Computed values

Formula, Space group, System, Functional, Remark, Result
MgZnSe2, Pmn21, "Se vacancy, site 2a at 0 0.43 0.13, in the growth that favours it most", r2SCAN+rVV10 with HSE06 band edges, further charges may be stable, formation energy ΔEf with the Fermi level at the center of the bandgap 2.29 eV
LaCuSi, P63/mmc, "(0001) surface, ending in La over CuSi and, on the other side, ending in CuSi over La", DFT (r2SCAN), -, mean surface excess energy per unit area 1.64 J/m^2; isotropic part of the mean tensile surface stress 2.1 N/m